Simulation summary

Crystal & System & Functional & Result \\
\hline
single gas-phase pair of neutral S and Kr atoms & lowest-lying electronic state obtained & scalar-relativistic r²SCAN & energy difference ΔE between the second-lowest and lowest electronic configurations found at a separation of 0.5 Å 0.88 eV; energy difference ΔE between the second-lowest and lowest electronic configurations found at a separation of 0.8 Å 0.43 eV; energy difference ΔE between the second-lowest and lowest electronic configurations found at a separation of 2.2 Å 0.74 eV; energy difference ΔE between the second-lowest and lowest electronic configurations found at a separation of 2.4 Å 0.17 eV; energy difference ΔE between the second-lowest and lowest electronic configurations found at a separation of 2.6 Å 0.82 eV; energy difference ΔE between the second-lowest and lowest electronic configurations found at a separation of 2.8 Å 0.56 eV \\
single gas-phase pair of neutral Li and Ir atoms & lowest-lying electronic state obtained & scalar-relativistic r²SCAN & energy difference ΔE between the second-lowest and lowest electronic configurations found at a separation of 1.1 Å 0.86 eV; energy difference ΔE between the second-lowest and lowest electronic configurations found at a separation of 1.2 Å 0.11 eV; energy difference ΔE between the second-lowest and lowest electronic configurations found at a separation of 1.3 Å 0.60 eV; energy difference ΔE between the second-lowest and lowest electronic configurations found at a separation of 1.6 Å 0.78 eV; energy difference ΔE between the second-lowest and lowest electronic configurations found at a separation of 1.8 Å 0.40 eV; energy difference ΔE between the second-lowest and lowest electronic configurations found at a separation of 2 Å 0.23 eV \\